Calculated properties

La3Mg5 [Im-3m]; r2SCAN; NN La–Mg separation: 3.39 Å; shortest Mg–Mg distance: 3.39 Å
Y4GaSbTe2 [P2/m]; r2SCAN+rVV10; NN Y–Ga separation: 2.90 Å; NN Y–Sb separation: 3.02 Å; NN Y–Te separation: 3.10 Å
MnCr2TaO8 [Cmmm]; r2SCAN+U; NN Cr–O separation: 1.91 Å; NN Mn–O separation: 1.91 Å; NN Ta–O separation: 1.97 Å
Ra3CaF8 [I4/mmm]; r2SCAN; NN Ca–F separation: 2.46 Å; NN Ra–F separation: 2.73 Å
Ca2MgF6 [P4_2/mnm]; r2SCAN; NN Mg–F separation: 2.01 Å; NN Ca–F separation: 2.23 Å
FePd3 [P6_3/mmc]; r2SCAN; NN Fe–Pd separation: 2.70 Å
KNaNb2O6 [Pm]; r2SCAN; NN Nb–O separation: 1.85 Å; NN Na–O separation: 2.49 Å; NN K–O separation: 2.72 Å
Pd2AuO4 [I4_1/a]; r2SCAN; NN Pd–O separation: 1.98 Å; NN Au–O separation: 2.00 Å
MoFe3Ir12 [P4/mmm]; r2SCAN; NN Fe–Ir separation: 2.66 Å; shortest Ir–Ir distance: 2.69 Å; NN Mo–Ir separation: 2.70 Å
C10H9ClO2 [P-1]; r2SCAN+rVV10; NN H–O separation: 1.01 Å; NN C–H separation: 1.08 Å; NN C–O separation: 1.24 Å; shortest C–C distance: 1.35 Å; NN C–Cl separation: 1.74 Å
CaCoGa [P4/nmm]; r2SCAN; NN Co–Ga separation: 2.44 Å; NN Ca–Co separation: 2.99 Å
Am3Si4 [Immm]; r2SCAN; shortest Si–Si distance: 2.34 Å; NN Am–Si separation: 3.05 Å